First-principles data

Within HSE06-D3(BJ)//r2SCAN+rVV10, the reaction O-Ti(NMe2)3* + H2O → O-Ti(NMe2)2(OH)* + HNMe2 (co-reactant's ligand exchange; following O-H* + Ti(NMe2)4 → O-Ti(NMe2)3* + HNMe2; the grafted Ti is bonded to two O and one OH of the surface) on amorphous Ta2O5 with 4.7 OH per nm² (1.27 nm² cell) (remark: r2SCAN+rVV10 missed its lab check on barriers; a barrierless path may exist; a higher saddle may lie on the way; a lower path may exist; one patch of a glass that a learned potential made; other bonds change too; the path ends above the lowest product, and the step's own rise may be far lower) is found to have an overall barrier (largest rise from any state to a later one, desorption included) of 0.63 eV.
Within HSE06-D3(BJ)//r2SCAN+rVV10 with a ωB97M-V cluster correction, the etch step (*C)3Si• + CF3I(g) → (*C)3SiI + CF3(g) (the dangling bond taking I from CF3I) on H-covered 4H-SiC(0001) with one adatom bound to each topmost Si (0.98 nm² cell) (remark: r2SCAN+rVV10 missed its lab check on barriers; no saddle was found; on the hexagonally stacked one of this polytype's two terraces; semilocal DFT tends to lower or remove radicals' barriers) is found to have an overall barrier (largest rise from any state to a later one, desorption included) of 0.08 eV.
Within RPBE//r2SCAN+rVV10, the etch step (*Si)GeH2Cl + H(g) → *Si• + GeH3Cl(g) (H• breaking the last Ge-Si back bond, from the Ge side) on Si(111) surface with each topmost Si atom bonded to one H atom (1.15 nm² cell) (remark: r2SCAN+rVV10 missed its lab check on barriers; for an etchant aimed at that atom, though a free one may go elsewhere; no saddle was found; semilocal DFT tends to lower or remove radicals' barriers) is found to have an overall barrier (largest rise from any state to a later one, desorption included) of 0.00 eV.
Within RPBE on rescaled rev-vdW-DF2 geometries, F out-diffusion at Si-terminated PtSi(011) (axes b < a < c, the most weakly bound atom of an adsorbed layer of 5.1 F atoms/nm² (4 per cell), with the others left on the surface, from its most stable site 2.37 to 4.73 Å deep to that up to 2.37 Å deep) (remark: not checked against measurements) is found to have an overall barrier (without zero-point energy) of 1.33 eV.